r²SCAN gives Mg<sub>3</sub>Ir<sub>2</sub>CdSi<sub>2</sub> (Cm, No. 8) a calculated E<sub>g</sub> of 0.00 eV.

PBEsol gives a (001) surface slab of TiTa<sub>2</sub>W<sub>8</sub> (thickness: approx. 14 Å, indexing: ordered cell, substitution: Mo for outermost W) an average nearest-neighbour interatomic distance of 2.673 angstrom, a vertical distance between the top and bottom atoms of 12.60 angstrom and a distance from a substituted site to the nearest host atom in the film of 2.527 angstrom.

r²SCAN predicts that the CdZn<sub>2</sub>Se<sub>2</sub>Te(11-20) surface (P3m1, No. 156) (d<sub>slab</sub> = 4.2 Å) has a γ<sub>surf</sub> of 0.27 J/m².

MS-PBEl gives Au at the Cu position in TiCuAl (I4mm, No. 107) (1/9 substitution) a mean density of states in a window of roughly ±0.4 eV centred on E<sub>F</sub> of 0.655 states/eV per atom.

PBEsol gives Y2ScZr3N6 (C2/m) a mean density of states in a window of roughly ±0.4 eV centred on E<sub>F</sub> of 0.225 states/eV per atom.

r²SCAN predicts that Hg at the Cd position in BaCaCdSb<sub>2</sub> (Cmc2<sub>1</sub>, No. 36) (1/6 substitution) has a unit-cell parameter a of 4.748 angstrom, a unit-cell parameter b of 18.84 angstrom, a lattice constant c of 7.478 angstrom, a ⟨d⟩ from the doped site to its 4 NNs of 2.941 angstrom and a change in cell volume per atom of -0.111 %.

PET-OMat-S (machine-learned potential) gives Li<sub>2</sub>CaAg<sub>2</sub>As<sub>2</sub> (R-3m, No. 166) a formation energy per atom of -0.62 eV/atom.

PBEsol gives neutral antisite Ni on the Mg sublattice (site 1 of 3) in Mg<sub>5</sub>Pt<sub>6</sub>Ni (Immm, No. 71) (supercell size: 36 atoms, reference: pure elements) a formation enthalpy of 1.56 eV.

HSE06 gives the Mn<sub>2</sub>Ge(10-10) surface (P6<sub>3</sub>/mmc, No. 194) (d<sub>slab</sub> = 14.2 Å) a magnetic moment per atom of 2.36 μB per atom.

N12 predicts that an atomically thin sheet of ordered ZrS0.5Se0.5Te (Pm, #6) (1L) has a mean density of states in a window of roughly ±0.2 eV centred on E<sub>F</sub> of 0.205 states/eV per atom.

PBEsol predicts that B2 PdCu (Pm-3m, No. 221) has a mean density of states in a window of roughly ±0.4 eV centred on E<sub>F</sub> of 1.103 states/eV per atom.

PBEsol gives a neutral missing In atom in a sheet of InCrS<sub>3</sub> (supercell size: 20 atoms) (remark: doubtful) an E<sub>vac</sub> − E<sub>F</sub> of 5.94 eV.

r²SCAN predicts that Nb at the Cu position in delafossite YCuO<sub>2</sub> (R-3m, No. 166) (x_Nb = 14.3%) has a net μ<sub>spin</sub> per cell of 2 μB.

r²SCAN gives the (010) surface of Sr2OTe (Cmcm) (14.6 Å film) a γ<sub>surf</sub> of 0.54 J/m².

r²SCAN gives Sr substituting for In in corundum-type In2O3 (R-3c) (1 in 16) a net μ<sub>spin</sub> per cell of 1 μB and a largest atomic spin magnetic moment of 0.128 μB.

r²SCAN gives the NiSbTe(001) surface (P2<sub>1</sub>3, No. 198) (d<sub>slab</sub> = 9.4 Å) an E<sub>vac</sub> − E<sub>F</sub> of 4.53 eV.